DFT results

compound  symmetry  functional  result
BrClSb2Se2  P3m1, trigonal  r²SCAN with spin–orbit coupling  valence-band spin splitting Δ_v 82 meV; conduction-band spin splitting Δ_c 39 meV; spin-splitting strength α in the conduction band 0.79 eV Å
Cd2O8Pt3  R-3m, rhombohedral  r²SCAN with spin–orbit coupling  valence-band spin splitting Δ_v 0.00 meV; α (VB spin splitting) 0.00 eV Å; conduction-band spin splitting Δ_c 0.00 meV; spin-splitting strength α in the conduction band 0.00 eV Å
C8H16Cu4I4S4  P4/n, tetragonal  r²SCAN with spin–orbit coupling  valence-band spin splitting Δ_v 0.00 meV; α (VB spin splitting) 0.00 eV Å; conduction-band spin splitting Δ_c 0.00 meV; spin-splitting strength α in the conduction band 0.00 eV Å
CF4  C2/c, monoclinic  r²SCAN with spin–orbit coupling  valence-band spin splitting Δ_v 0.00 meV; α (VB spin splitting) 0.00 eV Å; conduction-band spin splitting Δ_c 0.00 meV; spin-splitting strength α in the conduction band 0.00 eV Å
F8Rb2Te  Imm2, orthorhombic  r²SCAN with spin–orbit coupling  valence-band spin splitting Δ_v 0.00 meV; conduction-band spin splitting Δ_c 0.00 meV
CdTe  P63/m, hexagonal  r²SCAN with spin–orbit coupling  valence-band spin splitting Δ_v 0.00 meV; α (VB spin splitting) 0.00 eV Å; conduction-band spin splitting Δ_c 0.00 meV; spin-splitting strength α in the conduction band 0.00 eV Å
F6FrPa  R-3, rhombohedral  r²SCAN with spin–orbit coupling  valence-band spin splitting Δ_v 0.00 meV; α (VB spin splitting) 0.00 eV Å; conduction-band spin splitting Δ_c 0.00 meV; spin-splitting strength α in the conduction band 0.00 eV Å
KAc(SO4)2  P-1  r²SCAN with spin–orbit coupling  valence-band spin splitting Δ_v 0.00 meV; α (VB spin splitting) 0.00 eV Å; conduction-band spin splitting Δ_c 0.00 meV; spin-splitting strength α in the conduction band 0.00 eV Å
NaTlTeCl6  P-31c  r²SCAN with spin–orbit coupling  valence-band spin splitting Δ_v 0.00 meV; α (VB spin splitting) 0.00 eV Å; conduction-band spin splitting Δ_c 0.00 meV; spin-splitting strength α in the conduction band 0.00 eV Å
Tl3ICl2  Immm  r²SCAN with spin–orbit coupling  valence-band spin splitting Δ_v 0.00 meV; α (VB spin splitting) 0.00 eV Å; conduction-band spin splitting Δ_c 0.00 meV; spin-splitting strength α in the conduction band 0.00 eV Å
SrCd2Br6  C2/m  r²SCAN with spin–orbit coupling  valence-band spin splitting Δ_v 0.00 meV; α (VB spin splitting) 0.00 eV Å; conduction-band spin splitting Δ_c 0.00 meV; spin-splitting strength α in the conduction band 0.00 eV Å
C12H13ClN2O  Pmn21, orthorhombic  r²SCAN with spin–orbit coupling  valence-band spin splitting Δ_v 0.00 meV; conduction-band spin splitting Δ_c 0.00 meV
PPbRbS4  Pnma, orthorhombic  r²SCAN with spin–orbit coupling  valence-band spin splitting Δ_v 0.00 meV; α (VB spin splitting) 0.00 eV Å; conduction-band spin splitting Δ_c 0.00 meV; spin-splitting strength α in the conduction band 0.00 eV Å
As2CeNa2  P-3m1, trigonal  r²SCAN with spin–orbit coupling  valence-band spin splitting Δ_v 0.00 meV; α (VB spin splitting) 0.00 eV Å; conduction-band spin splitting Δ_c 0.00 meV; spin-splitting strength α in the conduction band 0.00 eV Å
CsRbCuAs  Ama2  r²SCAN with spin–orbit coupling  valence-band spin splitting Δ_v 3 meV; α (VB spin splitting) 0.07 eV Å; conduction-band spin splitting Δ_c 3 meV
LiO6TaTe  R3, rhombohedral  r²SCAN with spin–orbit coupling  valence-band spin splitting Δ_v 3 meV; conduction-band spin splitting Δ_c 1 meV; spin-splitting strength α in the conduction band 0.08 eV Å